Computed values

crystal  space group  system  theory  volume [Å³ per atom]
ordered Cd0.5Hg0.5Te  P-4m2  m/n superlattice, m = 2, n = 2  Stillinger-Weber (force field)  33.8
Ba3Pb2SnS6  C2  -  WC  28.8
BiNaRbKF6  F-43m  -  PBEsol+D3(BJ)-ATM  17.5
ZrYP2  R-3m  -  r2SCAN+SOC  20.4
Sn3S5Te  P3m1  -  vdW-DF3-opt1  23.9
Al2In2NP3  Amm2  (001) in-plane biaxial strain of -4.5%  PBEsol+D3(BJ)  18.9
In4NP3  Amm2  -  PBEsol  22.7
VCu2MgTe4  I-42m  -  PBEsol  27.3